Compound  Symmetry  Case  Functional  Remark  ΔE_sub [eV]
stannite copper cadmium germanium selenide  I-42m, no. 121  Sb replacing Ge (Sb_Ge), 1 in 4  DFT (LDA)  doubtful: it includes the strain energy of another functional's geometry  1.12
Mg2TaPd9  P4/mmm  Cd substituting for Mg, 1 in 8  SevenNet-0 (machine-learned potential)  -  0.93
periclase (magnesium oxide)  -  Ni replacing Mg (Ni_Mg), 1 in 27  DFT-r2SCAN  -  3.57
Sc4RuCu2Ga  R-3m  Ge substituting for Ga, 1 in 4  DFT-HSE06  -  -0.46
monoclinic Cd5HgS6  P2, no. 3  Cl replacing S (Cl_S) (next to 4 Cd), 1 in 12  DFT-HSE06  doubtful: it includes the strain energy of another functional's geometry  0.70
BaLa2O4  Fd-3m  Y substituting for La, 1 in 8  DFT-r2SCAN  doubtful: it includes the strain energy of another functional's geometry  -0.42
stannite Cu$_2$HgSnSe$_4$  -  rhenium at the tin position, 1/4 substitution  DFT-HSE06  -  2.38
cubic zinc sulphide  -  Bi replacing S (Bi_S), 1 in 16  DFT-PBEsol  -  3.88
trigonal magnesium orthosilicate  P-3m1, no. 164  Au replacing Si (Au_Si), 1 in 6  DFT-HSE06  doubtful: it includes the strain energy of another functional's geometry  11.47
monoclinic titanium trisulfide  P21/m, no. 11  Bi replacing S (Bi_S) (site 2 of 3), 1 in 24  r2SCAN+D3(BJ)  -  1.80
rhombohedral GeBi2Te4  R-3m, no. 166  P replacing Bi (P_Bi), 1 in 8  optB88-vdW  doubtful: it includes the strain energy of another functional's geometry  1.14
CaSO4  P6422  Se substituting for S, 1 in 6  DFT-r2SCAN  -  3.61
tetragonal Sc2Ir5P2  P4/mmm, no. 123  Ag replacing Ir (Ag_Ir) (14-fold site), 1 in 20  SevenNet-0 (machine-learned potential)  -  0.08
tetragonal Ti3MoRuCo  P4mm, no. 99  vanadium replacing Mo, 1 in 4  DFT-HSE06  -  0.15
rhombohedral Ta6Mo  R-3m, no. 166  Nb replacing Ta (Nb_Ta) (next to 3 Mo and 11 Ta), 1 in 24  rev-vdW-DF2  doubtful: it includes the strain energy of another functional's geometry  0.04
CdHgTe2  Pm  In substituting for Hg (site 1 of 3), 1 in 6  DFT-r2SCAN  doubtful  -0.01
CdI2-type zirconium ditelluride  -  Ca replacing Zr (Ca_Zr), 1 in 9  TM  doubtful: it includes the strain energy of another functional's geometry  0.65
monoclinic Ag4CdGe2S7  Cc, no. 9  Zn replacing Ge (Zn_Ge) (site 2 of 2), 1 in 4  DFT-r2SCAN  -  0.71
rhombohedral RbNa2Au3Bi2  R-3m, no. 166  Cs replacing Rb (Cs_Rb), 1 in 4  DFT-HSE06  doubtful: it includes the strain energy of another functional's geometry  0.06
orthorhombic CuAlSeTe  I212121, no. 24  Sb replacing Se (Sb_Se), 1 in 8  DFT-r2SCAN  -  1.94
rhombohedral MgTi2C  R-3m, no. 166  Si replacing C (Si_C), 1 in 7  DFT-r2SCAN  -  2.96
rhombohedral Hf2CrMn3  R-3m, no. 166  Fe replacing Mn (Fe_Mn), 1 in 12  MACE-MPA-0 (machine-learned potential)  -  0.17
monoclinic InAlSe2  Cc, no. 9  Bi replacing Se (Bi_Se) (site 2 of 2), 1 in 16  TM  doubtful: it includes the strain energy of another functional's geometry  2.28
hexagonal diamond silicon  P63/mmc, no. 194  substitutional Au (Au_Si), 1 in 48  DFT-r2SCAN  -  1.56
orthorhombic HfCuGaAl  Pmmm, no. 47  Au replacing Ga (Au_Ga), 1 in 8  DFT-r2SCAN  -  0.38
TiZr2TaSe8  C2/m  Br substituting for Se (site 1 of 4), 1 in 16  MS1  doubtful: it includes the strain energy of another functional's geometry  -0.24
monoclinic Ag2Sn3Se8  C2/m, no. 12  In replacing Sn (In_Sn) (site 2 of 2), 1 in 6  rSCAN  doubtful: it includes the strain energy of another functional's geometry  0.04
tetragonal SmBi2O4Cl  P4/mmm, no. 123  S replacing Cl (S_Cl), 1 in 4  DFT-PBEsol  -  1.99
K3NaZn2Sn2  Pm  Ca substituting for K (site 3 of 3), 1 in 12  DFT-PBEsol  doubtful  -0.29
tetragonal zinc aluminum telluride  P-42m, no. 111  Ga replacing Al (Ga_Al), 1 in 8  SevenNet-l3i5 (machine-learned potential)  -  0.35
monoclinic HgZn6S5Se2  Cm, no. 8  N replacing S (N_S) (site 1 of 5), 1 in 15  DFT-HSE06  -  3.86
orthorhombic BaCd2  Imma, no. 74  La replacing Ba (La_Ba), 1 in 8  DFT-r2SCAN  -  0.11